{"compound": "CrFeCo2", "space_group": "I-4m2", "system": "(100) surface, 3.5 Å film", "method": "hybrid DFT (HSE06)", "remark": "doubtful", "work function [eV]": 4.16}
{"compound": "cubic Pd6Ag2B", "space_group": "Fm-3m", "system": "(111)-oriented surface, 18.5 Å slab", "method": "DFT (r2SCAN)", "work function [eV]": 4.89}
{"compound": "Hf4CN3", "space_group": "P4/mmm", "system": "(110) surface, 4.5 Å film", "method": "DFT (r2SCAN)", "work function [eV]": 2.93}
{"compound": "cubic RuRhZnSn", "space_group": "F-43m", "system": "(110)-oriented surface, 8.7 Å slab", "method": "DFT (LDA)", "work function [eV]": 4.95}
{"compound": "rhombohedral Nb2V3Mo2", "space_group": "R-3m", "system": "(0001)-oriented surface, 12.5 Å slab", "method": "DFT (PBEsol)", "work function [eV]": 3.95}
{"compound": "orthorhombic Hf2Zr2NbN5", "space_group": "Imm2", "system": "(010)-oriented surface, 6.8 Å slab", "method": "hybrid DFT (HSE06)", "work function [eV]": 2.07}
{"compound": "tetragonal ordered Mg0.8Zn0.2Rh", "space_group": "P4/mmm", "system": "(110)-oriented surface, 4.3 Å slab", "method": "rev-vdW-DF2", "work function [eV]": 4.21}
{"compound": "tetragonal Fe2Ni3Cu", "space_group": "P4/mmm", "system": "(101)-oriented surface, 12.1 Å slab", "method": "hybrid DFT (HSE06)", "work function [eV]": 4.08}
{"compound": "Ta4Co5", "system": "(100) film, about 12 Å thick ({110} on the underlying cubic axes), with Ru for the outermost Co", "method": "hybrid DFT (HSE06)", "work function [eV]": 3.89}
{"compound": "RhAg2F8", "space_group": "C2/m", "system": "(100) surface, 4.8 Å film", "method": "hybrid DFT (HSE06)", "remark": "doubtful", "work function [eV]": 7.20}
{"compound": "tetragonal Ti2Ag", "space_group": "I4/mmm", "system": "(101)-oriented surface, 8.4 Å slab", "method": "hybrid DFT (HSE06)", "work function [eV]": 3.37}
{"compound": "tetragonal Sc4AuGa3", "space_group": "P4/mmm", "system": "(110)-oriented surface, 4.7 Å slab", "method": "DFT (r2SCAN)", "work function [eV]": 3.84}
{"compound": "Ba3SnCl2", "system": "(010) film, thickness t ≈ 10 Å (ordered-cell indices)", "method": "v2-sregTM", "work function [eV]": 2.33}
{"compound": "monoclinic Y8C4Bi", "space_group": "C2/m", "system": "(110)-oriented surface, 3.5 Å slab", "method": "DFT (r2SCAN)", "work function [eV]": 2.42}
{"compound": "tetragonal Sc2Mn2CSi2", "space_group": "I4/mmm", "system": "(100)-oriented surface, 7.5 Å slab", "method": "DFT (PBEsol)", "work function [eV]": 3.99}
{"compound": "trigonal TaFeTe2", "space_group": "P3m1", "system": "sheet, 3L", "method": "HSE06+D3(BJ)", "remark": "doubtful: the cells may be in different spin or electronic states, so their differences needn't come from the stated change", "work function [eV]": 4.03}
{"compound": "tetragonal Ti3TaRu2", "space_group": "P4/mmm", "system": "(110)-oriented surface, 6.5 Å slab", "method": "DFT (r2SCAN)", "work function [eV]": 4.41}
{"compound": "tetragonal Cu4MnSe4", "space_group": "I-42m", "system": "(001)-oriented surface, 16.7 Å slab", "method": "BLYP", "work function [eV]": 4.14}
{"compound": "orthorhombic Sc6Ir5Pt", "space_group": "Cmmm", "system": "(010)-oriented surface, 19.9 Å slab", "method": "mBEEF", "work function [eV]": 4.13}
{"compound": "tetragonal AgIn4", "space_group": "I4/mmm", "system": "(110)-oriented surface, 9.3 Å slab", "method": "SCAN+rVV10", "work function [eV]": 4.14}
{"compound": "HfMoSi4", "space_group": "P4/mmm", "system": "(101) surface, 12.0 Å film", "method": "DFT (r2SCAN)", "work function [eV]": 4.82}
{"compound": "tetragonal BaLa2O2", "space_group": "I4/mmm", "system": "(101)-oriented surface, 12.2 Å slab", "method": "hybrid DFT (HSE06)", "remark": "doubtful: this k-mesh is coarse for a metal", "work function [eV]": 2.20}
{"compound": "ScAu5", "system": "(010) film, ~8 Å thick, outermost Au replaced by Cu", "method": "hybrid DFT (HSE06)", "work function [eV]": 3.49}
{"compound": "Sc3C", "space_group": "R-3m", "system": "(11-20) surface, 6.5 Å film", "method": "DFT (PBEsol)", "work function [eV]": 3.04}
{"compound": "hexagonal Hf2CSb", "space_group": "P63/mmc", "system": "(11-20)-oriented surface, 6.8 Å slab", "method": "DFT (r2SCAN)", "work function [eV]": 3.88}
{"compound": "tetragonal Cu4Zn4Al", "space_group": "I4/mmm", "system": "(110)-oriented surface, 11.0 Å slab", "method": "DFT (LDA)", "work function [eV]": 4.72}
{"compound": "hexagonal LuCuAl", "space_group": "P-62m", "system": "(10-10)-oriented surface, 6.0 Å slab", "method": "r²SCAN+SOC", "work function [eV]": 3.40}
{"compound": "tetragonal LaScRhSi2", "space_group": "I-4m2", "system": "(100)-oriented surface, 4.2 Å slab", "method": "HISS", "work function [eV]": 2.61}
{"compound": "tetragonal Ir2Co3", "space_group": "I4/mmm", "system": "(110)-oriented surface, 7.5 Å slab", "method": "hybrid DFT (HSE06)", "remark": "doubtful", "work function [eV]": 4.77}
{"compound": "TaNb2W2Mo", "system": "(100) film, about 10 Å thick (on the ordered crystal's own axes), with Ti for the outermost Mo", "method": "hybrid DFT (HSE06)", "work function [eV]": 3.81}
{"compound": "monoclinic CuInGa3", "space_group": "P21/m", "system": "(010)-oriented surface, 3.9 Å slab", "method": "DFT (PBEsol)", "work function [eV]": 4.32}
{"compound": "cubic HfPtNiIn", "space_group": "F-43m", "system": "(110)-oriented surface, 4.5 Å slab", "method": "DFT (r2SCAN)", "work function [eV]": 4.31}